Calculated properties

When the O-Zr pair (Oᵢ–Zr_Hf) in monoclinic hafnium oxide [P2₁/c, monoclinic] (charge -1, spin 1/2, about C1 symmetry, nucleus: Hf with 7 O at 2.05 to 2.24 Å, 3.18 Å from the atom with the most spin) is calculated with r2SCAN on HSE06 geometries (remark: this charge is never the stable one; the isotropic part lacks core polarization), the isotropic ¹⁷⁷Hf hyperfine coupling a is -11.2 MHz and the axial ¹⁷⁷Hf hyperfine coupling b (A∥ = a + 2b) is -0.38 MHz.